Computed values

crystal & space group & functional & remark & total magnetic moment per atom [μB per atom] \\
\hline
KNi5Cu3 & P3 & r2SCAN & the magnetic order is undecided & 0.38 \\
GdCo & I4$_{1}$/amd, #141 & r2SCAN & - & 0.00 \\
EuTiCr3As5 & P-6m2 & r2SCAN & the magnetic order is undecided & 0.00 \\
ScIrS3 & P2/c & r2SCAN+rVV10 & - & 0.00 \\
TiTaO$_{4}$ & Pmma, #51 & r2SCAN+U & the magnetic order is undecided & 0.12 \\
Ga$_{2}$ZrO$_{3}$ & Pc, #7 & r2SCAN & - & 0.00 \\
Mg$_{3}$NiO$_{4}$ & Pm$\bar{3}$m, #221 & r2SCAN & - & 0.00 \\
Mg$_{13}$Cd$_{3}$Zn$_{2}$Ni$_{3}$O$_{21}$ & Cm, #8 & r2SCAN+U & the magnetic order is undecided & 0.14 \\
BaWCu$_{2}$ & Pmma, #51 & r2SCAN & - & 0.00 \\
BaGa5Si3 & Pbcm & r2SCAN & - & 0.00 \\
VSF & P-1 & r2SCAN+rVV10 & the magnetic order is undecided & 0.67 \\
SiO$_{2}$ & I4$_{1}$/amd, #141 & r2SCAN & - & 0.00 \\
Cu$_{5}$Te$_{2}$F & P$\bar{1}$, #2 & r2SCAN+rVV10 & - & 0.00 \\
Mn2CN & P-4m2 & r2SCAN & - & 0.00 \\
Ti$_{5}$W & Cmmm, #65 & r2SCAN & - & 0.73 \\
Cd$_{6}$BeCoCr$_{16}$S$_{32}$ & Pmm2, #25 & r2SCAN & - & 0.80 \\
Cr$_{2}$CN & P6$_{3}$/mmc, #194 & r2SCAN & - & 0.00 \\
MgF2 & P-6m2 & r2SCAN & - & 0.00 \\
ScRuMoO$_{6}$ & P$\bar{4}$2$_{1}$m, #113 & r2SCAN & the magnetic order is undecided & 0.11 \\
Co$_{7}$Ge & Cmce, #64 & r2SCAN & - & 1.53 \\
FePd$_{3}$Ga$_{4}$ & R3, #146 & r2SCAN & the magnetic order is undecided & 0.00 \\
NaCl-type CdTe & - & r2SCAN+rVV10 & - & 0.00 \\
Cu$_{2}$Ru$_{2}$O$_{5}$ & P2$_{1}$, #4 & r2SCAN & - & 0.00 \\
TaRu & P2/m, #10 & r2SCAN & - & 0.00 \\